Calculated properties

compound, case, method, remark, "position of the slab's highest filled level prior to reaction, with the vacuum level set to zero [eV]", slab LUMO energy vs. vacuum before the reaction step [eV]
(2×1) Si(100) with one fluorine atom chemisorbed on each atom of the surface dimers, "etch step (*Si)CF3 + F2(g) → *SiF + CF4(g) (F2 breaking the last C-Si back bond; once the site has reacted with 2 F2; C in place of the reacting Si atom), 1.18 nm² slab model", r²SCAN+rVV10, "its k-points omit Γ, so the gap may be too wide", -6.85, -5.26